| formula | space group | system | method | result |
|---|---|---|---|---|
| Pt₂AgZn | P4/mmm | P = 6 GPa | SOGGA | DOS within ~0.2 eV of EF 0.321 states/eV per atom |
| WRu2Ir | Cmcm | - | HSEsol | DOS within ~0.2 eV of EF 0.335 states/eV per atom |
| LaSc₂Ga₃ | P4/mmm | ε_biax = +1.6% in the (001) plane, all other strains zero | hybrid DFT (HSE06) | DOS within ~0.2 eV of EF 0.382 states/eV per atom; strain energy Es 5.407 meV atom⁻¹; ⟨σ∥⟩ (tension positive) 2.390 GPa |
| ScPt₈ | I4/mmm | - | WC | DOS within ~0.2 eV of EF 0.957 states/eV per atom |
| Ti₂CO | R3m | - | DFT (r2SCAN) | DOS within ~0.2 eV of EF 0.187 states/eV per atom; Fermi-surface average of vF 2.808 10⁵ m/s; ħω_p (directional average) 1.935 eV; in-plane Drude plasma frequency 2.104 eV; ħω_p,c 1.544 eV; (ρλ)_avg over directions 37.66 10⁻¹⁶ Ω m² |
| Zr₂ZnGe | P4/mmm | - | optPBE-vdW | DOS within ~0.2 eV of EF 0.869 states/eV per atom; Fermi-surface average of vF 3.546 10⁵ m/s |
| TiAu₃ | Pm3̄m | - | PBEsol+SOC | DOS within ~0.2 eV of EF 1.387 states/eV per atom; maximum spin magnetic moment on a single atom 1.050 μB; maximum magnitude of the site-projected orbital moment 0.076 μB |
| Mg₂Ni₃As | R3̄m | - | MS-PBEl | DOS within ~0.2 eV of EF 0.510 states/eV per atom |